DFT results

## Pd8Ge2As (space group Immm)
r2SCAN meta-GGA results
cell volume per atom: 15.2 Å³ per atom